First-principles data

r2SCAN meta-GGA predicts that V8GaC4 (C2/m) has a number of 3d electrons per vanadium atom in filled states of 3.9, an occupied V 3d band centre relative to EF of -2.41 eV, a number of 4s electrons per gallium atom in filled states of 1.2, an occupied Ga 4s band centre relative to EF of -6.93 eV, a number of 4p electrons per gallium atom in filled states of 2.6 and an occupied Ga 4p band centre relative to EF of -2.92 eV. r2SCAN meta-GGA gives X2-lutetium oxyorthosilicate (C2/c) a number of 2p electrons per oxygen atom in filled states of 5.0 and a band center ε_2p − E_VBM of occupied O states of -2.41 eV. r2SCAN meta-GGA predicts that WMoRu6 (P-6m2) has a number of 5d electrons per tungsten atom in filled states of 4.8, an occupied W 5d band centre relative to EF of -2.89 eV, a number of 4d electrons per molybdenum atom in filled states of 5.1, an occupied Mo 4d band centre relative to EF of -2.75 eV, a number of 4d electrons per ruthenium atom in filled states of 7.2 and an occupied Ru 4d band centre relative to EF of -2.85 eV. r2SCAN+rVV10 predicts that K2AuP (Cmcm) has a number of 3p electrons per potassium atom in filled states of 6.0, a band center ε_3p − E_VBM of occupied K states of -14.80 eV, a number of 5d electrons per gold atom in filled states of 9.7, a band center ε_5d − E_VBM of occupied Au states of -4.06 eV, a number of 3p electrons per phosphorus atom in filled states of 4.5 and a band center ε_3p − E_VBM of occupied P states of -1.78 eV.